r²SCAN+rVV10 run on Co2AlSi2 in P-3m1, Pd substituting for Al, 1 in 6 (remark: doubtful) finished: substitutional energy = 1.92 eV
DFT-HSE06 run on Au7Pd2 in No. 162, In_Au center (next to 6 Au and 6 Pd), substituted fraction x = 1/21 (remark: doubtful) finished: substitutional energy = -1.49 eV
AM05 run on Co2ZrSi2 in I4/mmm, Cd substituting for Zr, 1 in 5 (remark: doubtful: it includes the strain energy of another functional's geometry) finished: substitutional energy = 3.68 eV
DFT-r2SCAN run on CdCs3Cl5 in No. 140, Ga_Cd center, substituted fraction x = 1/4 finished: substitutional energy = 1.44 eV
DFT-HSE06 run on Hf3N in R-3c, Zr substituting for Hf, 1 in 24 finished: substitutional energy = -0.03 eV
DFT-PBEsol run on La3RhIn3Si2 in P31m, Al substituting for In, 1 in 9 finished: substitutional energy = -0.09 eV
DFT (LDA) run on Cd4OF6 in No. 137, Cl_F center (site 1 of 2), substituted fraction x = 1/24 (remark: doubtful: it includes the strain energy of another functional's geometry) finished: substitutional energy = 2.54 eV
DFT-HSE06 run on Zn5CdSe4Te2 in No. 8, Hg_Zn center (site 5 of 5), substituted fraction x = 1/15 (remark: doubtful: it includes the strain energy of another functional's geometry) finished: substitutional energy = 1.05 eV
MACE-MPA-0 (machine-learned potential) run on potassium cadmium trichloride in No. 74, S_Cl center (4-fold site), substituted fraction x = 1/18 finished: substitutional energy = 2.39 eV
DFT-r2SCAN run on SnZn4Au3Ba2 in No. 21, Cd_Zn center (site 2 of 3), substituted fraction x = 1/12 finished: substitutional energy = 0.05 eV
DFT-PBEsol run on In3N2P in No. 36, Cd_In center (site 3 of 3), substituted fraction x = 1/12 finished: substitutional energy = 0.95 eV
DFT-HSE06 run on Ta4Al2CN in P-3m1, S substituting for N, 1 in 4 finished: substitutional energy = 2.89 eV
MACE-MPA-0 (machine-learned potential) run on SrRu2GeAs in I4mm, Au substituting for Ru, 1 in 10 finished: substitutional energy = 0.62 eV
DFT-PBEsol run on Nb4ZnAlC2 in P-6m2, P substituting for C, 1 in 8 finished: substitutional energy = 1.41 eV
r²SCAN+rVV10 run on AuPdPtMg in No. 47, Cd_Mg center, substituted fraction x = 1/8 finished: substitutional energy = 1.02 eV
DFT-HSE06 run on FeSO4F in No. 15, Ti_Fe center, substituted fraction x = 1/4 (remark: not the ground state; doubtful: it includes the strain energy of another functional's geometry) finished: substitutional energy = -3.91 eV